Compound; Space group; Functional; Remark; Energy relative to the composition-weighted average of Ba6SSe3Te2 and Sr6SSe3Te2 in their C2/m forms [meV atom⁻¹]
Ba5SrSSe3Te2; Cm; AM05; doubtful: it includes the strain energy of another functional's geometry; 2.569